PW91 gives ZrO2 [P42/nmc] (+1% uniaxial strain along [001]) an average electron effective mass of 0.79 m_0.

rev-vdW-DF2 predicts that orthorhombic germanium(II) sulfide (+3% biaxial strain in (100), no Poisson relaxation) has an average electron effective mass of 0.31 m_0.

RPBE gives ordered Ge0.3Si0.7 [#8] (uniaxial strain ∥ [010]: -1.6%) an average electron effective mass of 0.26 m_0.

optB88-vdW predicts that Ruddlesden–Popper Sr3Ti2O7 [I4/mmm] (-2.4% uniaxial strain along [110]) has an average electron effective mass of 0.62 m_0.

r²SCAN predicts that Y3Sc2Ga3N8 [#8] (fixed Y3Sc2In3N8 cell) has an average electron effective mass of 0.38 m_0.

r²SCAN gives potassium chlorostannate (K2SnCl6) [#14] an average electron effective mass of 0.78 m_0.

GLLB-SC gives PI3 [R-3] (at 8 GPa) an average electron effective mass of 0.29 m_0.

PBEsol gives ScAlNb2O8 [#21] (remark: doubtful) an average electron effective mass of 0.48 m_0.

r²SCAN gives Al6PAs5 [Cm] (remark: doubtful) an average electron effective mass of 0.32 m_0.

PBE gives CdMg3O4 [Pm] an average electron effective mass of 0.30 m_0.

PBE+D3 gives GeSi2N4 [#6] (-3% isotropic strain within the (100) plane) (remark: doubtful) an average electron effective mass of 0.63 m_0.

PBEsol predicts that ordered Si0.25Ge0.75O2 [#71] (P = 3 GPa) has an average electron effective mass of 0.29 m_0.

PBEsol predicts that caesium lead triiodide (CsPbI3) [#127] has an average electron effective mass of 0.17 m_0.

PBE predicts that delafossite ScAgO2 [R-3m] has an average electron effective mass of 0.58 m_0.

rSCAN predicts that zinc aluminate spinel [#227] (+2.4% biaxial strain in (001), no Poisson relaxation) has an average electron effective mass of 0.35 m_0.

revTPSS gives γ-phosphorus(V) nitride [#44] (+2.4% isotropic strain within the (001) plane) an average electron effective mass of 0.73 m_0.